Calculated properties

rev-vdW-DF2//r2SCAN+rVV10 run on amorphous SiO2 with 4.1 OH per nm², reaction O-H* + O-Pd(acac)* → (O)2Pd* + Hacac (later ligand exchange; following O-H* + Pd(acac)2 → O-Pd(acac)* + Hacac; the grafted Pd is bonded to one O and one OH of the surface), 1.45 nm² cell (remark: not checked against measurements; may be largely strain; one patch of a glass that a learned potential made) finished: desorption energy of the gaseous product = 2.56 eV
RPBE//r2SCAN+rVV10 run on β-ZrF4(100), ligand transfer F* + SiCl4 → Cl* + SiFCl3, which hands Cl to a top Zr atom (originally bonded to 6 F; already with 2 Cl in place of as many F), 1.54 nm² cell (remark: not checked against measurements; includes a rearrangement after desorption; other bonds change too) finished: desorption energy of the gaseous product = -1.72 eV
r2SCAN+rVV10 run on F-terminated m-ZrO2(-111) (18.0 F nm⁻²), ligand transfer F* + BBr3 → Br* + BFBr2, which hands Br to a top Zr atom (originally bonded to 5 F and 3 O), surface unit cell of 1.33 nm² (remark: not checked against measurements; includes a rearrangement after desorption; the starting site has a lower form; the surface is metastable, as it has a lower form) finished: desorption energy of the gaseous product = -0.11 eV
r2SCAN+rVV10 run on (10-14) surface of MgCl2, ligand transfer Cl* + Htfac → tfac* + HCl (tfac = trifluoroacetylacetonate), which hands tfac to a top Mg atom (originally bonded to 5 Cl), surface unit cell of 1.56 nm² (remark: not checked against measurements; includes a rearrangement after desorption) finished: desorption energy of the gaseous product = -0.24 eV
RPBE//r2SCAN+rVV10 run on bare GaN(10-10) slab, etch step *NH2 + *NH → *N + NH3(g) (NH3 forming from NH2 and a neighbouring NH; once the site has reacted with 3 HBr), 0.99 nm² supercell (remark: not checked against measurements; a better way to the gas may need less; includes a rearrangement after desorption) finished: desorption energy of the gaseous product = 0.38 eV
r2SCAN+rVV10 run on (110) surface of CuCl, ligand transfer Cl* + Htfac → tfac* + HCl (tfac = trifluoroacetylacetonate), which hands tfac to a top Cu atom (originally bonded to 3 Cl), surface unit cell of 1.60 nm² (remark: not checked against measurements; includes a rearrangement after desorption; the whole slab distorted, so it may not be the real surface) finished: desorption energy of the gaseous product = -0.60 eV
r2SCAN+rVV10 run on clean (110) surface of InP, etch step *PH2 + *PH → *P + PH3(g) (PH3 forming from PH2 and a neighbouring PH; once the site has reacted with 3 HCl), surface unit cell of 1.47 nm² (remark: not checked against measurements; a better way to the gas may need less; the reference surface relaxed to a lower form) finished: desorption energy of the gaseous product = 1.21 eV
HSE06-D3(BJ)//r2SCAN+rVV10 run on β-phase Si3N4(0001) with mixed surface termination, 6.0 NH2 plus 6.0 NH per nm², etch step (*N)2SiF2 + HF(g) + HF(g) → (*N)SiF3 + *NH + HF(g) (HF breaking the Si-N back bond, with a second HF as the proton's relay; once the site has reacted with 1 HF; the site also has a dative bond to *NH2), surface unit cell of 1.50 nm² (remark: not checked against measurements; a better way to the gas may need less) finished: desorption energy of the gaseous product = 0.48 eV
RPBE//r2SCAN+rVV10 run on hydroxylated monoclinic HfO2(-111), with 2.3 terminal OH and 2.3 bridging OH per nm², reaction O-H* + O-SiH(NMe2)2* → (O)2SiH(NMe2)* + HNMe2 (later ligand exchange; following O-H* + SiH(NMe2)3 → O-SiH(NMe2)2* + HNMe2; the grafted Si is bonded to one O of the surface), 1.31 nm² surface cell (remark: not checked against measurements; includes a rearrangement after desorption; other bonds change too; the by-product is still bonded) finished: desorption energy of the gaseous product = -0.94 eV
rev-vdW-DF2//r2SCAN+rVV10 run on 4H-SiC(0001) with a single hydrogen atom chemisorbed on each first-layer Si atom, etch step (*C)3Si• + HF(g) → (*C)3SiF + H(g) (the dangling bond taking F from HF), 0.98 nm² supercell (remark: not checked against measurements; includes a rearrangement after desorption; on the hexagonally stacked one of this polytype's two terraces) finished: desorption energy of the gaseous product = -0.07 eV
r2SCAN+rVV10 run on bare (110) surface of rutile GeO2, etch step *Ge + *OH + HCl(g) → *Ge-Cl + H2O(g) (HCl turning OH into H2O; once the site has reacted with 1 HCl), 1.07 nm² supercell (remark: not checked against measurements; a better way to the gas may need less; sensitive to the slab's thickness) finished: desorption energy of the gaseous product = 2.28 eV
r2SCAN+rVV10 run on Cl/Si(100)-(2×1) with Cl-Si-Si-Cl dimers, etch step (*Si)2(*SiCl)Si• + Cl2(g) → (*Si)2(*SiCl)SiCl + Cl(g) (the dangling bond taking Cl from Cl2), 1.18 nm² supercell (remark: not checked against measurements; a state is metallic, and so sensitive to the k-mesh; the by-product is still bonded) finished: desorption energy of the gaseous product = 1.06 eV
rev-vdW-DF2//r2SCAN+rVV10 run on bare β-Ga2O3(010), etch step *Ga + *OH + HCl(g) → *Ga-Cl + H2O(g) (HCl turning OH into H2O; once the site has reacted with 1 HCl), 1.37 nm² cell (remark: not checked against measurements; includes a rearrangement after desorption; the surface is metastable, as it has a lower form) finished: desorption energy of the gaseous product = 1.24 eV
rev-vdW-DF2//r2SCAN+rVV10 run on Rh(111) with 4.0 Br per nm² on its terrace, etch step *RhBr2 + *Br → RhBr3(g) (the Rh is an adatom, and takes Br from the terrace), 0.99 nm² cell (remark: not checked against measurements; its electronic state is in doubt; r2SCAN+rVV10's magnetism here may be an artefact; the open-shell product is less sure) finished: desorption energy of the gaseous product = 5.04 eV
HSE06-D3(BJ)//r2SCAN+rVV10 run on OH-terminated a-Al2O3, 7.2 OH/nm², etch step *Al + *OH + HI(g) → *Al-I + H2O(g) (HI turning OH into H2O), surface unit cell of 1.11 nm² (remark: not checked against measurements; a better way to the gas may need less; one patch of a glass that a learned potential made; other bonds change too; the surface is metastable, as it has a lower form) finished: desorption energy of the gaseous product = 0.55 eV
rev-vdW-DF2//r2SCAN+rVV10 run on bare β-Mo2N(001), etch step *NH2 + *NH → *N + NH3(g) (NH3 forming from NH2 and a neighbouring NH; once the site has reacted with 3 HCl), 1.44 nm² cell (remark: not checked against measurements; its electronic state is in doubt; r2SCAN+rVV10's magnetism here may be an artefact; the surface is metastable, as it has a lower form) finished: desorption energy of the gaseous product = 1.45 eV
HSE06-D3(BJ)//r2SCAN+rVV10 run on otherwise clean Si(001)-2×1, reaction CH3* + H* → CH4(g) (recombinative desorption) at facing atoms of two dimer rows (Ge-CH3 and Ge-H), 2.36 nm² cell (remark: not checked against measurements; a bare dimer is flat rather than buckled in some state; a state with two lone dangling bonds may have a lower, spin-polarized form; includes a rearrangement after desorption; its electronic state is in doubt) finished: desorption energy of the gaseous product = -0.42 eV
r2SCAN+rVV10 run on InF3(01-12), ligand transfer F* + CCl4 → Cl* + CFCl3, which hands Cl to a top In atom (originally bonded to 6 F), 1.17 nm² cell (remark: not checked against measurements; includes a rearrangement after desorption) finished: desorption energy of the gaseous product = 0.01 eV
HSE06-D3(BJ)//r2SCAN+rVV10 run on hydroxylated bixbyite In2O3(111), with 3.4 bridging OH per nm², etch step *In + *OH + HBr(g) → *In-Br + H2O(g) (HBr turning OH into H2O), 1.78 nm² cell (remark: not checked against measurements; a better way to the gas may need less) finished: desorption energy of the gaseous product = 0.97 eV